Computed values

C11H13Cl2N3OPt in No. 2 / r2SCAN+rVV10 / 2p orbital population per C atom (occupied states): 2.7 / occupied C 2p band center relative to the valence band maximum: -5.31 eV / 2p orbital population per O atom (occupied states): 4.6 / occupied O 2p band center relative to the valence band maximum: -3.88 eV / 3p orbital population per Cl atom (occupied states): 5.5 / occupied Cl 3p band center relative to the valence band maximum: -2.22 eV
Ir4PdGa5 in P4/mmm / DFT-r2SCAN / 5d orbital population per Ir atom (occupied states): 8.1 / normalized first moment of the occupied Ir 5d projected density of states about E_F: -3.37 eV / 4d orbital population per Pd atom (occupied states): 9.3 / normalized first moment of the occupied Pd 4d projected density of states about E_F: -3.81 eV / 4s orbital population per Ga atom (occupied states): 1.0 / normalized first moment of the occupied Ga 4s projected density of states about E_F: -8.38 eV
ScIn2 intermetallic in No. 62 / DFT-r2SCAN / 3d orbital population per Sc atom (occupied states): 1.9 / normalized first moment of the occupied Sc 3d projected density of states about E_F: -1.37 eV / 5s orbital population per In atom (occupied states): 1.1 / normalized first moment of the occupied In 5s projected density of states about E_F: -5.47 eV / 5p orbital population per In atom (occupied states): 2.2 / normalized first moment of the occupied In 5p projected density of states about E_F: -2.89 eV
CaZn2Ga2 intermetallic in No. 139 / DFT-r2SCAN / 3d orbital population per Zn atom (occupied states): 9.9 / normalized first moment of the occupied Zn 3d projected density of states about E_F: -7.58 eV / 4s orbital population per Ga atom (occupied states): 1.4 / normalized first moment of the occupied Ga 4s projected density of states about E_F: -6.20 eV / 4p orbital population per Ga atom (occupied states): 2.8 / normalized first moment of the occupied Ga 4p projected density of states about E_F: -3.10 eV
C5H10N3O4P in No. 2 / r2SCAN+rVV10 / 2p orbital population per C atom (occupied states): 2.6 / occupied C 2p band center relative to the valence band maximum: -5.08 eV / 1s orbital population per H atom (occupied states): 0.6 / occupied H 1s band center relative to the valence band maximum: -6.32 eV / 3p orbital population per P atom (occupied states): 1.1 / occupied P 3p band center relative to the valence band maximum: -5.72 eV
BaAuAl2 intermetallic in No. 160 / DFT-r2SCAN / 5p orbital population per Ba atom (occupied states): 6.0 / normalized first moment of the occupied Ba 5p projected density of states about E_F: -13.87 eV / 5d orbital population per Au atom (occupied states): 9.6 / normalized first moment of the occupied Au 5d projected density of states about E_F: -5.53 eV / 3p orbital population per Al atom (occupied states): 2.6 / normalized first moment of the occupied Al 3p projected density of states about E_F: -2.78 eV
Ni6GaB2 (nickel gallium boride) in No. 71 / DFT-r2SCAN / 3d orbital population per Ni atom (occupied states): 8.8 / normalized first moment of the occupied Ni 3d projected density of states about E_F: -2.24 eV / 4s orbital population per Ga atom (occupied states): 1.2 / normalized first moment of the occupied Ga 4s projected density of states about E_F: -8.06 eV / 4p orbital population per Ga atom (occupied states): 2.6 / normalized first moment of the occupied Ga 4p projected density of states about E_F: -4.57 eV
Sc3Rh2IrSn3 intermetallic in No. 189 / DFT-r2SCAN / 3d orbital population per Sc atom (occupied states): 1.8 / normalized first moment of the occupied Sc 3d projected density of states about E_F: -2.04 eV / 4d orbital population per Rh atom (occupied states): 8.5 / normalized first moment of the occupied Rh 4d projected density of states about E_F: -2.30 eV / 5d orbital population per Ir atom (occupied states): 8.2 / normalized first moment of the occupied Ir 5d projected density of states about E_F: -2.85 eV
Cs2CrTe3O12 in No. 166 / DFT-r2SCAN / 5p orbital population per Te atom (occupied states): 1.3 / occupied Te 5p band center relative to the valence band maximum: -6.63 eV / 2p orbital population per O atom (occupied states): 5.0 / occupied O 2p band center relative to the valence band maximum: -3.31 eV
Ba2MnPd4As3 (barium manganese palladium arsenide) in No. 115 / DFT-r2SCAN / 5p orbital population per Ba atom (occupied states): 6.0 / normalized first moment of the occupied Ba 5p projected density of states about E_F: -13.34 eV / 3d orbital population per Mn atom (occupied states): 5.4 / normalized first moment of the occupied Mn 3d projected density of states about E_F: -3.70 eV / 4d orbital population per Pd atom (occupied states): 9.4 / normalized first moment of the occupied Pd 4d projected density of states about E_F: -3.25 eV
Ca4Ag2AuIn intermetallic in No. 166 / DFT-r2SCAN / 5p orbital population per In atom (occupied states): 3.5 / normalized first moment of the occupied In 5p projected density of states about E_F: -1.13 eV
SbAs3 in No. 166 / r2SCAN+rVV10 / 5s orbital population per Sb atom (occupied states): 1.8 / normalized first moment of the occupied Sb 5s projected density of states about E_F: -9.45 eV / 5p orbital population per Sb atom (occupied states): 2.9 / normalized first moment of the occupied Sb 5p projected density of states about E_F: -4.00 eV / 4s orbital population per As atom (occupied states): 1.8 / normalized first moment of the occupied As 4s projected density of states about E_F: -11.28 eV
Y3Cu3Ga8 intermetallic in No. 71 / DFT-r2SCAN / 4p orbital population per Ga atom (occupied states): 2.3 / normalized first moment of the occupied Ga 4p projected density of states about E_F: -3.72 eV
cubic Cr3B7O13Cl / r2SCAN+U / 3d orbital population per Cr atom (occupied states): 4.4 / occupied Cr 3d band center relative to the valence band maximum: -1.38 eV / 2p orbital population per B atom (occupied states): 1.1 / occupied B 2p band center relative to the valence band maximum: -8.09 eV / 2p orbital population per O atom (occupied states): 4.9 / occupied O 2p band center relative to the valence band maximum: -5.95 eV
C10H8BrN in No. 14 / r2SCAN+rVV10 / 4p orbital population per Br atom (occupied states): 5.0 / occupied Br 4p band center relative to the valence band maximum: -3.50 eV
Zr6Pb2O (zirconium lead oxide) in No. 128 / DFT-r2SCAN / 4d orbital population per Zr atom (occupied states): 3.1 / normalized first moment of the occupied Zr 4d projected density of states about E_F: -1.57 eV / 6s orbital population per Pb atom (occupied states): 1.4 / normalized first moment of the occupied Pb 6s projected density of states about E_F: -9.56 eV / 6p orbital population per Pb atom (occupied states): 3.0 / normalized first moment of the occupied Pb 6p projected density of states about E_F: -3.03 eV
Y2Pd4ZnGe3 (yttrium palladium zinc germanide) in No. 115 / DFT-r2SCAN / 4s orbital population per Ge atom (occupied states): 1.4 / normalized first moment of the occupied Ge 4s projected density of states about E_F: -9.17 eV / 4p orbital population per Ge atom (occupied states): 3.1 / normalized first moment of the occupied Ge 4p projected density of states about E_F: -3.30 eV
MoRu5 intermetallic in No. 8 / DFT-r2SCAN / 4d orbital population per Mo atom (occupied states): 5.1 / normalized first moment of the occupied Mo 4d projected density of states about E_F: -2.92 eV / 4d orbital population per Ru atom (occupied states): 7.2 / normalized first moment of the occupied Ru 4d projected density of states about E_F: -3.09 eV
Sc3CSb in No. 63 / DFT-r2SCAN / 5p orbital population per Sb atom (occupied states): 3.9 / normalized first moment of the occupied Sb 5p projected density of states about E_F: -3.29 eV
Ti8Ir2Ga intermetallic in No. 12 / DFT-r2SCAN / 4p orbital population per Ga atom (occupied states): 2.9 / normalized first moment of the occupied Ga 4p projected density of states about E_F: -2.72 eV
Cs3Y3PuS8 (cesium yttrium plutonium sulfide) in No. 166 / r2SCAN+rVV10 / 5p orbital population per Cs atom (occupied states): 6.0 / occupied Cs 5p band center relative to the valence band maximum: -8.08 eV / 4d orbital population per Y atom (occupied states): 1.7 / 6d orbital population per Pu atom (occupied states): 2.4 / 5f orbital population per Pu atom (occupied states): 5.0 / occupied Pu 5f band center relative to the valence band maximum: -1.17 eV
RbScCr2O8 (rubidium scandium chromium oxide) in No. 164 / DFT-r2SCAN / 4p orbital population per Rb atom (occupied states): 6.0 / occupied Rb 4p band center relative to the valence band maximum: -8.05 eV / 3d orbital population per Sc atom (occupied states): 1.1 / occupied Sc 3d band center relative to the valence band maximum: -2.91 eV / 3d orbital population per Cr atom (occupied states): 3.9 / occupied Cr 3d band center relative to the valence band maximum: -3.68 eV
Pt3Sn2Ge2 (platinum tin germanide) in No. 12 / DFT-r2SCAN / 5d orbital population per Pt atom (occupied states): 9.0 / normalized first moment of the occupied Pt 5d projected density of states about E_F: -3.81 eV / 5s orbital population per Sn atom (occupied states): 1.5 / normalized first moment of the occupied Sn 5s projected density of states about E_F: -7.31 eV / 5p orbital population per Sn atom (occupied states): 2.4 / normalized first moment of the occupied Sn 5p projected density of states about E_F: -3.49 eV
La3Cu4P4O2 in No. 139 / DFT-r2SCAN / 5d orbital population per La atom (occupied states): 1.7 / normalized first moment of the occupied La 5d projected density of states about E_F: -3.43 eV / 4f orbital population per La atom (occupied states): 0.2 / normalized first moment of the occupied La 4f projected density of states about E_F: -2.40 eV / 3d orbital population per Cu atom (occupied states): 9.7 / normalized first moment of the occupied Cu 3d projected density of states about E_F: -3.22 eV
Y3IrAl3GeSi in No. 174 / DFT-r2SCAN / 4s orbital population per Ge atom (occupied states): 1.3 / normalized first moment of the occupied Ge 4s projected density of states about E_F: -9.22 eV / 4p orbital population per Ge atom (occupied states): 3.1 / normalized first moment of the occupied Ge 4p projected density of states about E_F: -3.02 eV / 3p orbital population per Si atom (occupied states): 3.1 / normalized first moment of the occupied Si 3p projected density of states about E_F: -3.07 eV
Ta3VRu4 intermetallic in No. 47 / DFT-r2SCAN / 5d orbital population per Ta atom (occupied states): 3.8 / normalized first moment of the occupied Ta 5d projected density of states about E_F: -3.71 eV / 3d orbital population per V atom (occupied states): 3.7 / normalized first moment of the occupied V 3d projected density of states about E_F: -2.02 eV / 4d orbital population per Ru atom (occupied states): 7.3 / normalized first moment of the occupied Ru 4d projected density of states about E_F: -3.47 eV
V6IrGa in Pm-3 / DFT-r2SCAN / 4p orbital population per Ga atom (occupied states): 2.7 / normalized first moment of the occupied Ga 4p projected density of states about E_F: -3.16 eV
Ca2Au3Zn in Cm / DFT-r2SCAN / 5d orbital population per Au atom (occupied states): 9.8 / normalized first moment of the occupied Au 5d projected density of states about E_F: -4.75 eV / 3d orbital population per Zn atom (occupied states): 10 / normalized first moment of the occupied Zn 3d projected density of states about E_F: -7.61 eV
CaAgF6 (calcium silver fluoride) in No. 2 / DFT-r2SCAN / 4d orbital population per Ag atom (occupied states): 8.6 / occupied Ag 4d band center relative to the valence band maximum: -4.69 eV / 2p orbital population per F atom (occupied states): 5.6 / occupied F 2p band center relative to the valence band maximum: -2.37 eV
Li3TeS3Br in No. 160 / DFT-r2SCAN / 5s orbital population per Te atom (occupied states): 1.8 / occupied Te 5s band center relative to the valence band maximum: -11.49 eV / 5p orbital population per Te atom (occupied states): 3.2 / 3p orbital population per S atom (occupied states): 4.9 / occupied S 3p band center relative to the valence band maximum: -1.67 eV / 4p orbital population per Br atom (occupied states): 5.7
C17H17N3OS in P-1 / r2SCAN+rVV10 / 2p orbital population per C atom (occupied states): 2.8 / occupied C 2p band center relative to the valence band maximum: -5.70 eV / 1s orbital population per H atom (occupied states): 0.7 / occupied H 1s band center relative to the valence band maximum: -6.31 eV / 2p orbital population per O atom (occupied states): 4.7 / occupied O 2p band center relative to the valence band maximum: -3.79 eV
C10H12FeN6O2PdS4 in No. 2 / r2SCAN+rVV10 / 3p orbital population per S atom (occupied states): 4.2 / occupied S 3p band center relative to the valence band maximum: -4.28 eV